surface-fluorinated (-111)-oriented monoclinic HfO$_2$ (fluorine areal density 18.3 nm⁻²), F atom (in a molecule with no bond to the surface; bonded to Cl; F-Cl 1.63 Å) of intact adsorbed ClF3, areal coverage of 0.76 per square nanometer
functional: HSE06 ΔSCF on r2SCAN+rVV10 geometries
remark: not checked against measurements; the surface is metastable, as it has a lower form; partly dissociated, with a bond stretched by over 18%; a bond of the surface opens; less sure, as electrons probably drifted into a level that the hole pulls down
core-level F 1s binding-energy shift (relative to F bonded to Cl in gaseous ClF3, 1.71 Å from its heavy neighbour): 1.92 eV